When the recoil ejection of Cl from the surface of rearranged form of bare monoclinic HfO2(001), then modified (added HCl: 0.9 per nm²) (kick along the outward normal to the Cl atom, which has 2 Cl-Hf bonds to the surface and lies 0.86 Å below the highest atom, 1.06 nm² cell at 0 K, one trajectory after a recoil of 6.909 eV) is calculated with r2SCAN molecular dynamics (remark: the fragment may still share charge with the slab where its flight was stopped), the magnetic moment from the spin density inside the Cl's atomic spheres at a simulation time of 8.71 fs is 0.00 μ_B, the magnetic moment from the spin density inside the Cl's atomic spheres at a simulation time of 17.71 fs is 0.00 μ_B, the magnetic moment from the spin density inside the Cl's atomic spheres at a simulation time of 26.71 fs is 0.00 μ_B, the magnetic moment from the spin density inside the Cl's atomic spheres at a simulation time of 37.21 fs is 0.00 μ_B, the magnetic moment from the spin density inside the Cl's atomic spheres at a simulation time of 49.21 fs is 0.00 μ_B and the magnetic moment from the spin density inside the Cl's atomic spheres at a simulation time of 62.71 fs is 0.00 μ_B.
We ran r2SCAN molecular dynamics on the recoil ejection of Cl from the surface of pristine Al(110) after an uptake of 1.1 Cl atoms nm⁻² (kick along the outward normal to the Cl atom, which has 1 Cl-Al bond to the surface and is outermost, 0.90 nm² cell at 0 K, one trajectory after a recoil of 4.867 eV) (remark: the fragment may still share charge with the slab where its flight was stopped) and found that its magnetic moment from the spin density inside the Cl's atomic spheres at a simulation time of 10.24 fs is 0.00 μ_B, its magnetic moment from the spin density inside the Cl's atomic spheres at a simulation time of 22.39 fs is 0.00 μ_B, its magnetic moment from the spin density inside the Cl's atomic spheres at a simulation time of 36.6 fs is 0.00 μ_B, its magnetic moment from the spin density inside the Cl's atomic spheres at a simulation time of 50.4 fs is 0.00 μ_B, its magnetic moment from the spin density inside the Cl's atomic spheres at a simulation time of 69.62 fs is 0.00 μ_B and its magnetic moment from the spin density inside the Cl's atomic spheres at a simulation time of 91.81 fs is 0.30 μ_B.
We ran r2SCAN molecular dynamics on the recoil ejection of Cl from the surface of p(2×2)-reconstructed Ge(100) slab (initially adsorbate-free, tilted dimers) with Cl added at a surface density of 4.7 nm⁻² (kick along the outward normal to the Cl atom, which has 1 Cl-Ge bond to the surface and is outermost, 1.28 nm² cell at 0 K, one trajectory after a recoil of 4.054 eV) and found that its magnetic moment from the spin density inside the Cl's atomic spheres at a simulation time of 13.15 fs is 0.00 μ_B, its magnetic moment from the spin density inside the Cl's atomic spheres at a simulation time of 25.11 fs is 0.00 μ_B, its magnetic moment from the spin density inside the Cl's atomic spheres at a simulation time of 43.21 fs is 0.00 μ_B, its magnetic moment from the spin density inside the Cl's atomic spheres at a simulation time of 67.1 fs is 0.44 μ_B and its magnetic moment from the spin density inside the Cl's atomic spheres at a simulation time of 93.89 fs is 0.50 μ_B.